{"formula": "diffusion of the interstitial N along the (112)[1-10] symmetric tilt grain boundary in C11b WSi2", "xc": "RPBE", "remark": "not checked against measurements", "migration barrier (along [1-10]) [eV]": 0.95, "migration barrier (along [11-1]) [eV]": 1.07, "migration barrier in the easiest direction minus the bulk's [eV]": 0.13, "migration barrier in the easiest direction minus the bulk's, plus the segregation energy [eV]": -1.15}
{"formula": "Cl substituting for Si at the metastable form of the coincidence interface of Si-terminated NiSi2(111) with N-terminated TiN(111)", "case": "areal solute density 1/0.88 nm⁻², commensurate 7:12 surface cells, θ = 10.9°, ε(TiN) = -2.8%, -2.8%", "xc": "PBEsol", "remark": "not checked against measurements; an idealized interface, with no sites tried inside the TiN; the clean interface may be only metastable; the solute relaxes over 1 Å off that site", "segregation energy from a substitutional site in bulk NiSi2 (negative if bound) (most stable site) [eV]": -1.62}
{"formula": "clean m-ZrO2(-111)", "case": "Si atom (bonded to 4 Cl, and to O of the surface) of intact adsorbed SiCl4, adsorbed at an areal density of 0.75/nm²", "xc": "r2SCAN ΔSCF on r2SCAN+rVV10 geometries", "remark": "its lab check passed, but had no case like this; at best metastable, as a reacted form is lower", "core-level Si 2p3/2 binding energy (from the vacuum level of the adsorbate-free surface, calibrated to one measured line) [eV]": 108.15}
{"formula": "AlN(0001) with 75% OH and 25% H2O on the top-layer Al sites", "case": "surface O atom (bonded to 2 H and Al; donating an H bond to Br, donating an H bond to O; level with the adsorbate-free surface's top heavy atom) beside reacted HBr (split into Br (with no bond to the surface) and H (on O)), adsorbed at an areal density of 1.00/nm²", "xc": "HSE06 ΔSCF on r2SCAN+rVV10 geometries", "remark": "its lab check passed, but had no case like this; the slab has an unscreened polarization field; the surface is metastable, as it has a lower form; the slab's own field lowers the top's lines by roughly 0.55 eV against the substrate's; other products may be lower", "core-level O 1s binding energy (from the vacuum level of the adsorbate-free surface, calibrated to one measured line) [eV]": 537.56}
{"formula": "bond-breaking step MoF6* → MoF5* + F* on boron-precovered molybdenum (110), 23.2 B nm⁻²", "case": "surface cell area 1.12 nm²", "xc": "r2SCAN+rVV10//rev-vdW-DF2", "remark": "the same calculation in rev-vdW-DF2 missed its lab check on clean surfaces' barriers; only an estimate, as no saddle converged", "activation barrier from the adsorbed reactant [eV]": 0.18}
{"formula": "GaN(0001), with OH on three in four of the top Ga atoms and H2O on the rest", "case": "etch step *Ga + *OH + HBr(g) → *Ga-Br + H2O(g) (HBr turning OH into H2O), 1.05 nm² cell", "xc": "RPBE//r2SCAN+rVV10", "remark": "not checked against measurements; a higher saddle may lie on the way; other bonds change too; the polar slab has an unscreened field; the saddle covers only a later part of the step; the saddle may be that of another motion; the surface is metastable, as it has a lower form", "activation barrier (from the start of the path) [eV]": 0.38, "transition-state energy (relative to the separated reactants) [eV]": 0.11}
{"formula": "an extra Ge atom in amorphous Ni55W45", "case": "relaxed from the largest voids, mean over sites", "xc": "RPBE on r2SCAN geometries", "remark": "not checked against measurements; a learned potential made the glass; other atoms move most in some hops; some hops end in hardly any well", "solution energy at the easiest hop's saddle (against bulk Ge) [eV]": 1.50}
{"formula": "reconstructed a-Al2O3 surface with F", "case": "one impact of a neutral 15 eV Ar atom, incidence angle 0° from the normal, aiming point displaced 0.1 Å from the centre of the widest gap between the outermost atoms, closest approach of the incident line 0.39 Å to Al 1.4 Å down and 1.55 Å to O 0.9 Å down from the top, substrate temperature 0 K, at the moment of largest force on the projectile", "xc": "r2SCAN molecular dynamics", "remark": "one trajectory, not a mean; a learned potential made the glass", "force on the projectile [eV/Å]": 29.3, "distance from the projectile to the nearest Al atom [Å]": 1.63, "depth of the projectile (below the host's highest atom, negative above it) [Å]": -0.10, "kinetic energy of the projectile [eV]": 2.79}
{"formula": "bilayer of GaSe-type Ga2SeTe (Te-Ga-Ga-Se from the bottom) on GaSe-type Ga2SeTe (Se-Ga-Ga-Te from the bottom) with its upper layer shifted 7/12 of the cell's long diagonal from AbbA AccA stacking", "case": "sites lettered from the bottom, anions in capitals, AbbA BaaB is at 1/3", "xc": "r2SCAN+rVV10", "remark": "not checked against measurements", "energy relative to AbbA BaaB stacking [meV per unit cell]": 16.88, "interlayer spacing between the facing atomic planes [Å]": 3.689}
{"formula": "InAl3As4", "sg": "P-43m", "case": "Mo on Al's site, an ordered alloy", "xc": "HSE06", "remark": "less sure for a partly filled d or f shell", "transition level above valence band (+1/0) [eV]": 0.90, "transition level below conduction band (+1/0) [eV]": 1.25}
{"formula": "W", "sg": "Im-3m", "case": "ordered alloy with Si on 1 of 16 W sites, neutral W15Si cell of symmetry Pm-3m, in tension along [100], other stresses relaxed", "xc": "r2SCAN", "strain energy (at 14% tensile strain) [meV/atom]": 237.2, "strain energy (at 15% tensile strain) [meV/atom]": 259.8, "strain energy (at 16.2% tensile strain) [meV/atom]": 288.7, "strain energy (at 17.5% tensile strain) [meV/atom]": 316.6}
{"formula": "amorphous indium-gallium oxide (3:1 In:Ga)", "case": "O atom (bonded to 3 In and 1 Ga; 3.00 Å from the defect) at an O vacancy holding two H (charge +2; as one H on metal and a hydroxyl; the missing O was bonded to 2 In and 2 Ga; nearest metals Ga at 1.8 Å, In at 2.4 Å, Ga at 2.4 Å, In at 2.4 Å and Ga at 3.4 Å)", "xc": "HSE06 on r2SCAN geometries", "remark": "such values missed their lab check; a learned potential made the glass", "quadrupole coupling C_Q of ¹⁷O [MHz]": -3.51}
{"formula": "Mo interstitial in a-As2Se3", "case": "+1 charge state, average over supercells", "xc": "PBEsol on r2SCAN geometries", "remark": "the same calculation in r2SCAN missed its lab check; a learned potential made the glass; a saddle is unconfirmed; the guest binds to a flaw of the glass in some cells; a lower path may be missing", "barrier to migrate 10 Å from its lowest site [eV]": 2.24}
{"formula": "ZrC", "sg": "Fm-3m", "case": "Pt diffusing interstitially", "xc": "r2SCAN", "Bader charge of Pt (in the lowest state) [e]": -1.26, "magnetic moment of Pt (in the lowest state) [μB]": 0, "relaxation volume (in the lowest state) [Å³]": 23.6, "shortest Pt-C distance (in the lowest state) [Å]": 2.19, "shortest Pt-Zr distance (in the lowest state) [Å]": 2.57}
{"formula": "Nb2N", "sg": "P-31m", "case": "F diffusing interstitially, (001) in-plane, fastest direction overall, F2 gas at 1 bar, extrapolated from infinite dilution assuming no compound forms", "xc": "r2SCAN + harmonic transition-state theory", "remark": "not checked against measurements; one hop wasn't confirmed by a DFT saddle, so a barrier may be higher; beyond the dilute limit, so only a formal value", "log10 of the permeability in atoms/(m s) (100 °C)": 20.0, "log10 of the permeability in atoms/(m s) (400 °C)": 18.9, "log10 of the permeability in atoms/(m s) (800 °C)": 18.4}
{"formula": "reaction H2O* + O* → 2 OH* on Al/Co-terminated CoAl(110) precovered with 13.2 O per nm²", "case": "surface cell area 0.91 nm²", "xc": "optB88-vdW//rev-vdW-DF2", "remark": "not checked against measurements; the surface itself rearranges; the layer rearranges into a higher form than its reference, and a lower one may exist; an adsorbed state may be short-lived; may include a further rebuilding of the surface", "reaction energy (each species adsorbed separately) [eV]": -2.37}
{"formula": "clean, distorted cubic TaN(100) surface", "case": "Cl atom (in Cl2Ge; bonded to Ge, and to Ta of the surface; one of 2 alike) of reacted GeCl4 (split into Cl2Ge (on Ta) and 2 × Cl (on Ta)), adsorbed at an areal density of 0.65/nm²", "xc": "PBEsol ΔSCF on r2SCAN+rVV10 geometries", "remark": "not checked against measurements; the thin slab distorts; the surface is metastable, as it has a lower form; the slab is probably too thin, so it may be 0.4 eV off; other products may be lower", "core-level Cl 2p3/2 binding-energy shift (relative to Cl bonded to Ge in gaseous GeCl4, after adding the adsorbate-free surface's work function) [eV]": -4.11}
{"formula": "cluster of 4 Bi atoms on the bare RuO2(110) surface", "case": "most favorable lying-down configuration", "xc": "PBEsol", "remark": "the slab's magnetism may be an artefact", "shortest Bi-Bi distance within the cluster [Å]": 3.02, "shortest distance to a surface O atom [Å]": 2.15, "net Bader charge on the cluster [e]": 2.24, "net Hirshfeld spin moment on the cluster [μB]": 0.0, "adhesion energy against the free cluster frozen in this shape (positive if bound) [eV]": 6.67}
{"formula": "additional H atom in a-W36Si14N50", "case": "in one cell, at the highest saddle of the easiest endless path, with nearby atoms N 1.26, W 1.84, N 2.20 Å away", "xc": "r2SCAN", "remark": "a learned potential made the glass", "imaginary vibrational frequency of H in the fixed host (lowest of three modes) [cm⁻¹]": 1136, "vibrational frequency of H in the fixed host (middle of three modes) [cm⁻¹]": 903, "vibrational frequency of H in the fixed host (highest of three modes) [cm⁻¹]": 1750}
{"formula": "amorphous Ga-Zn oxide (Ga:Zn = 5:1)", "case": "Zn atom (neighbours O at 1.94, 1.99, 2.01, 2.04 and 2.41 Å; nearest metal Ga at 2.77 Å; 3.93 Å from the defect) at interstitial H (charge +1; as a hydroxyl; nearest metals Ga at 2.5 Å, Ga at 2.6 Å, Ga at 2.6 Å, Ga at 2.7 Å and Ga at 3.3 Å)", "xc": "r2SCAN ΔSCF", "remark": "not checked against measurements; a learned potential made the glass; includes a lasting rearrangement of the glass; without the cell's charged background, about 0.2 eV higher per unit of positive charge", "core-level Zn 2p binding-energy shift (relative to its element's mean in the defect-free film) [eV]": -0.46}
{"formula": "gas-phase dissociative ionization e⁻ + Hf(NH2)3(NMe2) → Hf(NH2)3 + NMe2⁺ (rearranged) + 2 e⁻", "xc": "B2GP-PLYP-D3(BJ)//ωB97X-D3(BJ)", "remark": "not checked against measurements", "thermochemical threshold energy at 0 K [eV]": 9.87}
{"formula": "the aqueous cleavage of the Si-O bond of Si(CH2CH2CF3)(OH)2-OSiH3 (a cluster model of a low-k film or a silane's monolayer) by OH⁻", "case": "3 further explicit waters, etchant at 1 mol/L, associative path", "xc": "r2SCAN-D4/SMD//B3LYP-D4", "remark": "this method missed its lab check; the change with temperature is unreliable", "log10 of the Eyring rate per bond in s⁻¹ (80 °C, 1 mol/L of etchant)": 4.8}
{"formula": "CoSi2", "sg": "Fm-3m", "case": "F diffusing interstitially", "xc": "RPBE on rescaled r2SCAN geometries", "remark": "not checked against measurements; reaching this path from the most stable site may cost more", "migration barrier for diffusion in three dimensions (without zero-point energy) [eV]": 1.39, "migration barrier for diffusion in three dimensions (with zero-point energy from r2SCAN) [eV]": 1.39}
{"formula": "HfSiO4", "sg": "I41/amd", "case": "F-F pair (F(O)–F(O)), charge +1, spin 1/2, about C2 symmetry, nucleus: F with 1 Si at 1.79 Å and 2 Hf at 2.22 to 2.35 Å, part of the defect, 1.79 Å from the atom with the most spin, mean of 2 alike", "xc": "HSE06", "remark": "this charge is never the stable one", "net spin on the atom (in its Voronoi cell) [electrons]": 0.110, "net s spin on the atom (in its PAW sphere) [electrons]": 0.009, "net p spin on the atom (in its PAW sphere) [electrons]": 0.060}